DFT results

## Cu film deposited at 0.002 ML/s on the Pd(100) substrate held at 250 K
VASP (PBE) results
barrier for diffusion down a step: 0.515 eV
log₁₀ of the island density N in cm⁻²: 13.47
relative exposed seed area (1 ML deposited): 12.4 %
proportion of atoms entering the seed by place exchange: 0.0 %